Calculations on Mg3NiRh2 (Cmmm) with r²SCAN yield a Ni-3d N(E_F) per eV per Ni atom of 0.64 and a Rh-4d N(E_F) per eV per Rh atom of 0.46.